{"compound": "fluorine substituting for oxygen in amorphous indium gallium zinc oxide (In:Ga:Zn = 1:2:1)", "system": "O site, first coordination shell in the undefected structure: 2 Ga (1.84, 1.87 Å) + 1 Zn (2.33 Å)", "method": "HSE06", "remark": "a learned potential made the glass; not checked against measurements; one site in one model", "reaction energy of filling the O vacancy (negative if favourable) (from ½F2, charge 0 when empty and +1 when filled, Fermi level at the conduction band minimum) [eV]": -4.51, "reaction energy of filling the O vacancy (negative if favourable) (from ½F2, charge +2 when empty and +1 when filled, Fermi level at the conduction band minimum) [eV]": -4.65}
{"compound": "nitrogen substituting for oxygen in amorphous InGaZnO4 with a low density of 5.53 g/cm³", "system": "parent site O, CN = 3: Zn (1.96 Å), In (2.05 Å), In (2.07 Å)", "method": "r2SCAN", "remark": "a learned potential made the glass; not checked against measurements, and a related check on crystals missed; one site in one model", "reaction energy of filling the O vacancy (negative if favourable) (from ½N2, charge 0 when empty and -1 when filled, Fermi level at the conduction band minimum) [eV]": 0.54, "reaction energy of filling the O vacancy (negative if favourable) (from ½N2, charge +2 when empty and -1 when filled, Fermi level at the conduction band minimum) [eV]": 0.10}
{"compound": "nitrogen substituting for oxygen in amorphous indium gallium zinc oxide (In:Ga:Zn = 5:1:6)", "system": "parent site O, CN = 3: Ga (1.83 Å), Zn (1.90 Å), In (2.20 Å)", "method": "r2SCAN", "remark": "a learned potential made the glass; not checked against measurements, and a related check on crystals missed; one site in one model", "reaction energy of filling the O vacancy (negative if favourable) (from ½N2, charge 0 when empty and -1 when filled, Fermi level at the conduction band minimum) [eV]": 1.40, "reaction energy of filling the O vacancy (negative if favourable) (from ½N2, charge +2 when empty and -1 when filled, Fermi level at the conduction band minimum) [eV]": 2.78}
{"compound": "nitrogen substituting for oxygen in amorphous indium zinc oxide with In:Zn = 1:1", "system": "O site, first coordination shell in the undefected structure: 2 Zn (1.86, 1.88 Å) + 1 In (2.07 Å)", "method": "DD-PBE0", "remark": "a learned potential made the glass; not checked against measurements, and a related check on crystals missed; one site in one model", "reaction energy of filling the O vacancy (negative if favourable) (from ½N2, charge 0 when empty and -1 when filled, Fermi level at the conduction band minimum) [eV]": 0.75, "reaction energy of filling the O vacancy (negative if favourable) (from ½N2, charge +2 when empty and -1 when filled, Fermi level at the conduction band minimum) [eV]": -0.67}
{"compound": "nitrogen substituting for oxygen in amorphous gallium zinc oxide with Ga:Zn = 1:1", "system": "O site, first coordination shell in the undefected structure: 2 Ga (1.83, 1.88 Å) + 1 Zn (1.99 Å)", "method": "DD-PBE0", "remark": "a learned potential made the glass; not checked against measurements, and a related check on crystals missed; one site in one model", "reaction energy of filling the O vacancy (negative if favourable) (from ½N2, charge 0 when empty and -1 when filled, Fermi level at the conduction band minimum) [eV]": -1.65, "reaction energy of filling the O vacancy (negative if favourable) (from ½N2, charge +2 when empty and -1 when filled, Fermi level at the conduction band minimum) [eV]": -4.04}
{"compound": "F on O's site in amorphous In-Ga-Zn oxide (In:Ga:Zn = 1:4:1)", "system": "mean over sites", "method": "DD-PBE0", "remark": "a learned potential made the glass; not checked against measurements", "reaction energy of filling the O vacancy (negative if favourable) (from ½F2, charge 0 when empty and +1 when filled, Fermi level at the conduction band minimum) [eV]": -3.82, "reaction energy of filling the O vacancy (negative if favourable) (from ½F2, charge +2 when empty and +1 when filled, Fermi level at the conduction band minimum) [eV]": -5.37}
{"compound": "fluorine substituting for oxygen in amorphous indium gallium oxide with In:Ga = 2:1", "system": "parent site O, CN = 3: Ga (1.81 Å), In (2.14 Å), In (2.28 Å)", "method": "DD-PBE0", "remark": "a learned potential made the glass; not checked against measurements; one site in one model", "reaction energy of filling the O vacancy (negative if favourable) (from ½F2, charge 0 when empty and +1 when filled, Fermi level at the conduction band minimum) [eV]": -4.48, "reaction energy of filling the O vacancy (negative if favourable) (from ½F2, charge +2 when empty and +1 when filled, Fermi level at the conduction band minimum) [eV]": -4.27}
{"compound": "N on O's site in amorphous In-Ga-Zn oxide (In:Ga:Zn = 2:1:1)", "system": "at an O site originally bonded to Ga at 1.87 Å, In at 2.05 Å, In at 2.14 Å", "method": "DD-PBE0", "remark": "a learned potential made the glass; not checked against measurements, and a related check on crystals missed; one site in one model", "reaction energy of filling the O vacancy (negative if favourable) (from ½N2, charge 0 when empty and -1 when filled, Fermi level at the conduction band minimum) [eV]": 0.33, "reaction energy of filling the O vacancy (negative if favourable) (from ½N2, charge +2 when empty and -1 when filled, Fermi level at the conduction band minimum) [eV]": -1.40}